DFT results

cubic HgFe2O4 in #227
functional: r2SCAN+U
ΔH_f: -1.29 eV/atom

Ga2Ge2O7 in C2/m
functional: HSE06 hybrid DFT
ΔH_f: -1.75 eV/atom

trigonal ScHfPS2 in #156
functional: r2SCAN meta-GGA
ΔH_f: -1.72 eV/atom

TaNb2Te in P4/nmm
functional: r2SCAN+rVV10
ΔH_f: -0.25 eV/atom